Computed values

trigonal Hg₂ZnS₃ (No. 164)
functional: LDA
density of states within about 0.2 eV of the Fermi energy: 0.384 states/eV per atom